r2SCAN predicts that the 121Sb Mössbauer spectrum of RhGeSbO6 (P-31c) has an isomer shift at Sb nuclei (InSb standard) of 7.61 mm/s, a Sb quadrupole coupling constant of -2.76 mm/s, an electric field gradient Vzz at Sb of 6.29 ×10²¹ V/m² and an EFG asymmetry parameter η at the Sb site of 0.00.